Task: estimate the ωB97M-V/SMD//B3LYP-D4 result for HF-assisted hydrolysis of the Si-Br bond of SiH(SiH3)2-Br (cluster model of halogen-etched Si) in water (associative pathway, 3 additional explicit waters, etchant concentration 1 mol/L) (remark: this method missed its lab check; rough, as its top isn't a saddle).
Answer: free energy of activation ΔG_act (25 °C, max. rise from reactants or any prior minimum) 31.5 kJ mol⁻¹, log10 of the pseudo-first-order Eyring rate constant per bond in s⁻¹ at 25 °C and 1 mol/L etchant 7.3 and common logarithm of the per-bond second-order rate constant k2 in L mol⁻¹ s⁻¹ (Eyring theory, 25 °C, infinite dilution) 7.3

Task: estimate the DLPNO-CCSD(T)/CBS//B3LYP-D4 plus ωB97M-V/SMD solvation result for the attack of HF(aq) that breaks the Si–N bond of Si(NH2)2F-NHSiH3 (a cluster representing silicon nitride) (no further explicit waters, etchant at 1 mol/L, associative path) (remark: this method missed its lab check; probably overstates the barrier, as another protonated group would leave first; ωB97M-V's Si-N barriers are far below those from measured etch rates).
Answer: Gibbs free energy barrier at 25 °C (largest rise from the reactants or any preceding minimum, including off-path minima) 134.2 kJ mol⁻¹ and log10 of the pseudo-first-order Eyring rate constant per bond in s⁻¹ at 25 °C and 1 mol/L etchant -10.7

Q: What does PBE0-D3(BJ)/SMD//B3LYP-D4 give for the aqueous cleavage of the Ge-H bond of Ge(SiH3)2(OH)-H (a cluster model of SiGe) by OH⁻ (3 further explicit waters, etchant at 1 mol/L, a second alternative to the lowest path found, direct path with no adduct) (remark: this method missed its lab check; ωB97M-V's barriers for Ge and SiGe are far above those from measured etch rates)?
A: The free energy of activation ΔG_act (25 °C, max. rise from reactants or any prior minimum) is 105.0 kJ mol⁻¹.

Q: What does DLPNO-CCSD(T)/CBS//B3LYP-D4 plus ωB97M-V/SMD solvation give for the aqueous cleavage of the Si-H bond of SiH(SiH3)2-H (a cluster model of silicon) by HO2⁻ (keeping its O-O bond) (associative pathway, 3 additional explicit waters, etchant concentration 1 mol/L) (remark: this method missed its lab check)?
A: The free energy of activation ΔG_act (25 °C, max. rise from reactants or any prior minimum) is 80.7 kJ mol⁻¹ and the log10 of the pseudo-first-order Eyring rate constant per bond in s⁻¹ at 25 °C and 1 mol/L etchant is -1.4.

Q: What does LC-ωPBE-D3(BJ)/SMD//B3LYP-D4 give for the aqueous cleavage of the Si-O bond of Si(OSiH3)(OH)2-OSiH3 (a cluster model of SiO2) by HF (6 further explicit waters, etchant at 1 mol/L, associative path) (remark: this method missed its lab check)?
A: The free energy of activation ΔG_act (25 °C, max. rise from reactants or any prior minimum) is 65.1 kJ mol⁻¹ and the log10 of the pseudo-first-order Eyring rate constant per bond in s⁻¹ at 25 °C and 1 mol/L etchant is 1.4.

Task: estimate the PBE0-D3(BJ)/SMD//B3LYP-D4 result for wet-chemical Ge-Si bond oxidation in SiGe (GeH2(SiH3)-SiH3 cluster) by aqueous H2O2 containing HCl (3 extra waters included explicitly, relative to the preassociated etchant at 1 M, single-step oxidation path) (remark: this method missed its lab check; ωB97M-V's barriers for Ge and SiGe are far above those from measured etch rates).
Answer: free energy of activation ΔG_act (25 °C, max. rise from reactants or any prior minimum) 123.4 kJ mol⁻¹ and log10(k_Eyring/s⁻¹) per bond at 25 °C with 1 mol/L pre-associated etchant -8.8

Task: estimate the r2SCAN-D4/SMD//B3LYP-D4 result for the aqueous cleavage of the Si-F bond of Si(OSiH3)3-F (a cluster model of fluorinated SiO2) by water (+3 explicit H2O, pure H2O, associative) (remark: this method missed its lab check).
Answer: free energy of activation ΔG_act (25 °C, max. rise from reactants or any prior minimum) 54.8 kJ mol⁻¹ and log10 of the Eyring rate constant per bond (s⁻¹) in pure water at 25 °C 3.2

Q: What does ωB97M-V/C-PCM//B3LYP-D4 give for hydrolysis of the Si–O bond in the SiO2 cluster model Si(OSiH3)F2-OSiH3 by H2O in aqueous solution (+3 explicit H2O, pure H2O, associative) (remark: this method missed its lab check)?
A: The free energy of activation ΔG_act (25 °C, max. rise from reactants or any prior minimum) is 48.6 kJ mol⁻¹ and the log10 of the Eyring rate constant per bond (s⁻¹) in pure water at 25 °C is 4.3.

Q: What does PBE0-D3(BJ)/SMD//B3LYP-D4 give for the aqueous cleavage of the Si-N bond of SiF3-NHSiH3 (a cluster model of silicon nitride) by F⁻ with NH4⁺ (3 further explicit waters, etchant at 1 mol/L, its parts already together, associative path) (remark: this method missed its lab check; ωB97M-V's Si-N barriers are far below those from measured etch rates)?
A: The free energy of activation ΔG_act (25 °C, max. rise from reactants or any prior minimum) is 42.2 kJ mol⁻¹ and the log10(k_Eyring/s⁻¹) per bond at 25 °C with 1 mol/L pre-associated etchant is 5.4.

Q: What does ωB97M-V/SMD//B3LYP-D4 give for the H3PO4-promoted aqueous-phase hydrolysis of the Si-Ge linkage in the SiH2(GeH3)-GeH3 cluster representing SiGe (microsolvated by 3 extra waters, 1 mol/L etchant, direct reaction without forming an adduct, not the most favorable path found) (remark: this method missed its lab check; ωB97M-V's barriers for Ge and SiGe are far above those from measured etch rates)?
A: The free energy of activation ΔG_act (25 °C, max. rise from reactants or any prior minimum) is 136.0 kJ mol⁻¹.

Task: estimate the ωB97M-V/C-PCM//B3LYP-D4 result for the wet-etch reaction in which aqueous F⁻ breaks the Si-Si bond of silicon modeled as a Si(SiH3)2(OH)-SiH3 cluster (associative pathway, 2 additional explicit waters, etchant concentration 1 mol/L) (remark: this method missed its lab check).
Answer: free energy of activation ΔG_act (25 °C, max. rise from reactants or any prior minimum) 40.0 kJ mol⁻¹ and log10 of the pseudo-first-order Eyring rate constant per bond in s⁻¹ at 25 °C and 1 mol/L etchant 5.8

Task: estimate the ωB97M-V/SMD//B3LYP-D4 result for the aqueous cleavage of the Si-Si bond of Si(GeH3)(SiH3)(OH)-SiH3 (a cluster model of SiGe) by OH⁻ (3 further explicit waters, etchant at 1 mol/L, associative path) (remark: this method missed its lab check).
Answer: free energy of activation ΔG_act (25 °C, max. rise from reactants or any prior minimum) 54.1 kJ mol⁻¹, log10 of the pseudo-first-order Eyring rate constant per bond in s⁻¹ at 25 °C and 1 mol/L etchant 3.3 and common logarithm of the per-bond second-order rate constant k2 in L mol⁻¹ s⁻¹ (Eyring theory, 25 °C, infinite dilution) 5.8

Q: What does DLPNO-CCSD(T)/CBS//B3LYP-D4 plus ωB97M-V/SMD solvation give for the aqueous cleavage of the Si-Ge bond of SiH2(GeH3)-GeH3 (a cluster model of SiGe) by water (3 further explicit waters, in pure water, associative path) (remark: this method missed its lab check; ωB97M-V's barriers for Ge and SiGe are far above those from measured etch rates)?
A: The free energy of activation ΔG_act (25 °C, max. rise from reactants or any prior minimum) is 131.0 kJ mol⁻¹ and the log10 of the Eyring rate constant per bond (s⁻¹) in pure water at 25 °C is -10.2.

Q: What does ωB97M-V/SMD//B3LYP-D4 give for NH4⁺-assisted cleavage by F⁻ of the Si–O bond in a Si(OH)2F-OSiH3 cluster representing SiO2 in water (associative mechanism, 3 additional explicit waters, preformed etchant complex at 1 mol/L) (remark: this method missed its lab check)?
A: The free energy of activation ΔG_act (25 °C, max. rise from reactants or any prior minimum) is 62.7 kJ mol⁻¹ and the log10(k_Eyring/s⁻¹) per bond at 25 °C with 1 mol/L pre-associated etchant is 1.8.

Q: What does r2SCAN-D4/SMD//B3LYP-D4 give for the aqueous Si(OH)3-OSiF3 + HF reaction (Si–O cleavage, SiO2 cluster model) (with 3 extra explicit water molecules and 1 M etchant, via an associative route other than the lowest route identified) (remark: this method missed its lab check)?
A: The free energy of activation ΔG_act (25 °C, max. rise from reactants or any prior minimum) is 39.6 kJ mol⁻¹.

Task: estimate the LC-ωPBE-D3(BJ)/SMD//B3LYP-D4 result for the aqueous oxidation of the Si-Si bond of Si(OSiH3)2(SiH3)-SiH3 (a cluster model of silicon under its native oxide) by HO2⁻ (3 further explicit waters, etchant at 1 mol/L, multistep oxidation) (remark: this method missed its lab check; rough, as its top isn't a saddle).
Answer: free energy of activation ΔG_act (25 °C, max. rise from reactants or any prior minimum) 35.1 kJ mol⁻¹ and log10 of the pseudo-first-order Eyring rate constant per bond in s⁻¹ at 25 °C and 1 mol/L etchant 6.6

Q: What does r2SCAN-D4/SMD//B3LYP-D4 give for the cleavage of the Si–O bond of Si(OH)3-OH by HF in the presence of H3O⁺ in water (microsolvated by 3 additional H2O, c(preassociated etchant) = 1 mol/L, competing associative path, not the lowest path found) (remark: this method missed its lab check)?
A: The free energy of activation ΔG_act (25 °C, max. rise from reactants or any prior minimum) is 57.3 kJ mol⁻¹.

Task: estimate the PBE0-D3(BJ)/SMD//B3LYP-D4 result for the combined attack of HF and H3O⁺ on a Sc(OH)2(H2O)-OSc(OH)2(H2O) cluster representing Sc2O3 with Sc–O bond rupture in aqueous medium (+3 explicit H2O, 1 M etchant in already associated form, alternative to the lowest route found, entering ligand binds the metal first) (remark: this method missed its lab check; the metal has fewer neighbors than in many solids, so may react far more easily than its film; the metal may hold too few waters; ωB97M-V's barriers on metals are below measured ones; forms with a further bridge, which can be much lower, were left out).
Answer: free energy of activation ΔG_act (25 °C, max. rise from reactants or any prior minimum) 54.3 kJ mol⁻¹

Q: What does PBE0-D3(BJ)/SMD//B3LYP-D4 give for the aqueous cleavage of the Ge-O bond of GeF3-OSiH3 (a cluster model of SiGe's oxide) by HF2⁻ (3 further explicit waters, etchant at 1 mol/L, associative path) (remark: this method missed its lab check)?
A: The free energy of activation ΔG_act (25 °C, max. rise from reactants or any prior minimum) is 43.4 kJ mol⁻¹ and the log10 of the pseudo-first-order Eyring rate constant per bond in s⁻¹ at 25 °C and 1 mol/L etchant is 5.2.

Task: estimate the DLPNO-CCSD(T)/CBS//B3LYP-D4 plus ωB97M-V/SMD solvation result for the aqueous cleavage of the B-N bond of B(OH)2-NHB(NH2)2 (a cluster model of boron nitride) by F⁻ (3 further explicit waters, etchant at 1 mol/L, associative path) (remark: this method missed its lab check).
Answer: free energy of activation ΔG_act (25 °C, max. rise from reactants or any prior minimum) 80.4 kJ mol⁻¹ and log10 of the pseudo-first-order Eyring rate constant per bond in s⁻¹ at 25 °C and 1 mol/L etchant -1.3

Q: What does DLPNO-CCSD(T)/CBS//B3LYP-D4 plus ωB97M-V/SMD solvation give for the aqueous cleavage of the Si-O bond of Si(OH)3-OCH3 (a cluster model of deposited SiO2) by HF2⁻ (with 3 extra explicit water molecules and 1 M etchant, via an associative route other than the lowest route identified) (remark: this method missed its lab check)?
A: The free energy of activation ΔG_act (25 °C, max. rise from reactants or any prior minimum) is 60.8 kJ mol⁻¹.

Task: estimate the r2SCAN-D4/SMD//B3LYP-D4 result for the aqueous GeHF2-SiH3 + HF2⁻ reaction (Ge–Si cleavage, SiGe cluster model) (associative pathway, 3 additional explicit waters, etchant concentration 1 mol/L) (remark: this method missed its lab check; B3LYP-D4 and ωB97M-V disagree, so the saddle may be misplaced; ωB97M-V's barriers for Ge and SiGe are far above those from measured etch rates).
Answer: free energy of activation ΔG_act (25 °C, max. rise from reactants or any prior minimum) 129.7 kJ mol⁻¹ and log10 of the pseudo-first-order Eyring rate constant per bond in s⁻¹ at 25 °C and 1 mol/L etchant -9.9

Q: What does ωB97M-V/SMD//B3LYP-D4 give for the aqueous cleavage of the Sb-O bond of Sb(OH)2-OSb(OH)2 (a cluster model of the native oxide of a III-V compound of Sb) by water (+3 explicit H2O, pure H2O, associative) (remark: this method missed its lab check)?
A: The free energy of activation ΔG_act (25 °C, max. rise from reactants or any prior minimum) is 78.4 kJ mol⁻¹ and the log10 of the Eyring rate constant per bond (s⁻¹) in pure water at 25 °C is -0.9.

Task: estimate the LC-ωPBE-D3(BJ)/SMD//B3LYP-D4 result for F⁻-induced scission of the Ge-H bond of Ge(GeH3)2(OH)-H (a Ge model cluster) in water (3 further explicit waters, etchant at 1 mol/L, a second alternative to the lowest path found, direct path with no adduct) (remark: this method missed its lab check; ωB97M-V's barriers for Ge and SiGe are far above those from measured etch rates).
Answer: free energy of activation ΔG_act (25 °C, max. rise from reactants or any prior minimum) 159.5 kJ mol⁻¹